First-principles data

Crystal & System & Theory & Remark & Result \\
\hline
gallium vacancy near the heterointerface of pseudomorphic Al$_{0.5}$Ga$_{0.5}$N grown on GaN(0001) & Al$_{0.5}$Ga$_{0.5}$N side of interface 2, which is the N-polar (000-1) face of GaN, 1.0 Å in, 4 N nearest neighbours & HSE06 & one site in one model; this method missed its lab check & isotropic part of the 14N hyperfine tensor at the atom with the largest spin, charge state -1 18.9 MHz \\
N-on-O substitutional defect near the amorphous Al$_2$O$_3$/amorphous InGaZn$_4$O$_7$ heterointerface & mixed Ga/In/Zn coordination (1/1/2), 6.4 Å inside a-InGaZn$_4$O$_7$ from interface 1 & HSE06 & one site in one model; this method missed its lab check & isotropic part of the 14N hyperfine tensor at the atom with the largest spin, charge state +2 38.5 MHz \\
N-on-O substitutional defect near the amorphous HfO$_2$/amorphous SiO$_2$ heterointerface & 1.3 Å from interface 1 in a-HfO$_2$, coordinated by 3 Hf & HSE06 & one site in one model; this method missed its lab check & isotropic part of the 14N hyperfine tensor at the atom with the largest spin, charge state +2 28.1 MHz \\